Calculated properties

Formula	Space group	Case	Functional	Remark	Result
rhombohedral Co5Ru3Si8	R3, no. 146	neutral Ru-on-Co antisite (next to 7 Si), 32 atoms/cell	r2SCAN+rVV10	-	average DOS within approximately ±0.4 eV of the Fermi level 0.248 states/eV per atom; electron spin polarization in an energy window around E_F -20.66 %; total magnetic moment per cell 7.003 μB; largest local magnetic moment (spin contribution) 0.975 μB
orthorhombic BeSiN2	Pna21	(010) surface, 5.7 Å film	rSCAN	doubtful: it includes the strain energy of another functional's geometry	E_surf 2.4 J/m^2
hexagonal Al3AgLa3Ge2	P-62m, no. 189	-	HSE06	-	average DOS within approximately ±0.2 eV of the Fermi level 0.378 states/eV per atom
ScPd2Zn3	P6/mmm	-	r2SCAN+SOC	-	formation energy -0.6 eV/atom
Ca5Ag2Al	Fmmm	Si substituting for Al, 1 in 4	PBEsol	-	average DOS within approximately ±0.4 eV of the Fermi level 0.695 states/eV per atom
rhombohedral W2Zr2C3	R-3m, no. 166	Hf-on-W substitution, 1/8 substitution	HISS	-	average DOS within approximately ±0.4 eV of the Fermi level 0.252 states/eV per atom
triclinic Bi2TlCl7	P-1, no. 2	neutral Tl vacancy, 40-atom cell, μ_i = μ_i(pure element)	PBEsol	-	ΔE_f 2.8 eV
triclinic ordered CuGa0.75Al0.25Se2	P1, no. 1	-	HSE06	-	theoretical largest gap near E_F 1.571 eV; theoretical occupied-unoccupied gap 1.571 eV
tetragonal Sn2CdTe3(100)	I4/mmm, no. 139	8.8 Å thin film	PBEsol	-	ionisation energy 4.4 eV
monoclinic ordered Ta1.25Nb0.75C	Cm, no. 8	neutral Ta vacancy (site 2 of 5), 36 atoms/cell	PBEsol	-	average DOS within approximately ±0.4 eV of the Fermi level 0.470 states/eV per atom
orthorhombic Rh3TiZr2(001)	Immm, no. 71	7.3 Å thin film	r2SCAN+SOC	-	vacuum work function 3.8 eV
triclinic Zn4Cd3Te7	P1, no. 1	Bi-on-Te substitution (site 3 of 7), 1/14 substitution	r2SCAN	-	lattice parameter along the a axis 4.390 Å; b-axis lattice constant 7.712 Å; c lattice constant 13.61 Å; average distance from the dopant site to its 4 nearest neighbors 2.800 Å; relative change in mean atomic volume 0.297 %
tetragonal CuNi2Ti(110)	P4/mmm, no. 123	6.4 Å thin film	HSE06	-	theoretical band gap 0.0 eV
NaLiTe	P4/nmm	(100) surface, 9.0 Å film	sX-LDA	-	ionisation energy 5.0 eV
Pd2InO4	I41/a	neutral Pd vacancy, 28-atom cell, from the pure elements	HSE06	doubtful: it includes the strain energy of another functional's geometry	ΔE_f 5.6 eV
orthorhombic BeRbCl3(010)	Cmc21, no. 36	6.9 Å thin film	HSE12s	-	ionisation energy 7.8 eV
rhombohedral LaCa4	R-3m, no. 166	neutral La vacancy, 35 atoms/cell	MS-PBEl	-	average DOS within approximately ±0.4 eV of the Fermi level 1.176 states/eV per atom
Ba4BiI5	Immm	neutral Ba vacancy (6-fold site), 30-atom cell	WC	-	total magnetic moment per cell 2 μB; largest local magnetic moment (spin contribution) 0.432 μB
monoclinic Tb3TlRb2S6	C2/m, no. 12	-	PBEsol	-	net magnetic moment μ 1.5 Bohr magnetons per atom
cubic AlPtHfLi	F-43m, no. 216	Cd-on-Al substitution, 1/8 substitution	r2SCAN	-	substitution energy E_sub 1.7 eV
monoclinic CuLiNa10As4	P2/m, no. 10	-	PET-MAD-S 1.6 (machine-learned potential)	-	formation energy -0.5 eV/atom
TiTaNbIr	F-43m	(110) surface, 11.2 Å film	HSE06	-	average DOS within approximately ±0.2 eV of the Fermi level 0.631 states/eV per atom
orthorhombic Ga3CuAsPTe2	I212121, no. 24	-	rVV10	doubtful: it includes the strain energy of another functional's geometry	enthalpy of mixing ΔH_mix from the P-4m2 end members CuGa3As2Te2 and CuGa3P2Te2 -0.364 meV atom⁻¹
monoclinic BiLaO4(001)	C2/c, no. 15	4.1 Å thin film	r2SCAN+D3(BJ)-ATM	-	electron affinity (EA) 4.4 eV
tetragonal Cu2La4O	I4/mmm, no. 139	-	HSE06	-	average DOS within approximately ±0.4 eV of the Fermi level 0.684 states/eV per atom
hexagonal SnIrNp(10-10)	P-62m, no. 189	12.6 Å thin film	PBEsol	-	E_surf 1.5 J/m^2
cotunnite-type europium(II) chloride(010)	-	6.6 Å thin film	HSE06	-	electron affinity (EA) 2.4 eV
ZrCu2Ga	Fm-3m	(110) surface, 4.3 Å film	LDA	-	average DOS within approximately ±0.2 eV of the Fermi level 0.795 states/eV per atom
Ni6Y2B	-	slab model of the (111) surface, roughly 9 angstroms thick, using the ordered phase's crystallographic axes, outermost yttrium atoms replaced by lanthanum	HSE06	-	vacuum work function 2.9 eV
rhombohedral GaCdSbSe(11-20)	R3m, no. 160	19.4 Å thin film	PBEsol	-	E_surf 0.4 J/m^2
monoclinic ordered Ba4AuPTe0.5Se0.5S	Pm, no. 6	-	r2SCAN	-	formation energy -1.7 eV/atom
monoclinic MoTa3As3P	Cm, no. 8	-	PBEsol	-	K_0 200 GPa